Calculated properties

Q: What does optB88-vdW give for a neutral C interstitial in Zr2Ta2MoC5 (C2/m) (30-atom cell)?
A: The density of states within about 0.4 eV of the Fermi level is 0.325 states/eV per atom.

Task: estimate the r²SCAN+SOC result for monoclinic IrPt₂Al₄ (C2/m).
Answer: density of states within about 0.4 eV of the Fermi level 0.130 states/eV per atom

Q: What does HISS give for tetragonal MgNbPd₆ (P4/mmm)?
A: The density of states within about 0.4 eV of the Fermi level is 0.203 states/eV per atom.

Q: What does vdW-DF-cx give for CaNi4O8 (R-3m)?
A: The density of states within about 0.4 eV of the Fermi level is 0.616 states/eV per atom, the spin polarisation near the Fermi level is 33.14 % and the largest spin moment on one atom is 1.201 μB.

Q: What does LAK give for a neutral vacant platinum site (next to 9 Pt and 3 W) in rhombohedral WPt₅ (R32) (24-atom cell)?
A: The density of states within about 0.4 eV of the Fermi level is 0.775 states/eV per atom.

Task: estimate the optB88-vdW result for Li substituting for Mg in MgYAlGe2 (P3m1) (25% Li).
Answer: density of states within about 0.4 eV of the Fermi level 0.214 states/eV per atom

Q: What does r2SCAN give for a neutral vacant nitrogen site (next to 1 Ca, 3 Y and 2 Zr) in monoclinic CaY₃Zr₂N₆ (C2/m) (36-atom cell)?
A: The density of states within about 0.4 eV of the Fermi level is 0.172 states/eV per atom.

Task: estimate the revTPSS result for a neutral vacant silicon site (site 1 of 5) in orthorhombic GeSi₈C₃ (Pmm2) (24-atom cell).
Answer: density of states within about 0.4 eV of the Fermi level 0.210 states/eV per atom

Task: estimate the HSE12s result for NbVRu2 (P4/mmm).
Answer: density of states within about 0.4 eV of the Fermi level 0.620 states/eV per atom

Task: estimate the PBEsol result for a neutral zirconium antisite on the scandium site in tetragonal ScZr₄Zn₅ (P4/mmm) (40-atom cell).
Answer: density of states within about 0.4 eV of the Fermi level 0.641 states/eV per atom

Q: What does rev-vdW-DF2 give for a substitutional mercury impurity at the aluminum site (8-fold site) in tetragonal BaGa₄Al₃ (P4/mmm) (1 in 12)?
A: The density of states within about 0.4 eV of the Fermi level is 0.300 states/eV per atom.

Task: estimate the r²SCAN+SOC result for cubic Ti₂C.
Answer: density of states within about 0.4 eV of the Fermi level 0.488 states/eV per atom

Q: What does r²SCAN+SOC give for a neutral gold antisite on the lanthanum site in tetragonal La₂Pt₂Au (P4/mbm) (30-atom cell)?
A: The density of states within about 0.4 eV of the Fermi level is 0.468 states/eV per atom.

Q: What does PBEsol give for a neutral vacant vanadium site (site 3 of 6) in monoclinic V₆SiC₃ (P2₁/m) (40-atom cell)?
A: The density of states within about 0.4 eV of the Fermi level is 0.628 states/eV per atom.

Q: What does MS0 give for orthorhombic Ta₅Al₃ (Fmmm)?
A: The density of states within about 0.4 eV of the Fermi level is 0.512 states/eV per atom.

Task: estimate the OFR2 result for hexagonal Fe₆AlGe (P6̄m2).
Answer: density of states within about 0.4 eV of the Fermi level 0.649 states/eV per atom, spin polarisation near the Fermi level -27.36 % and largest spin moment on one atom 2.324 μB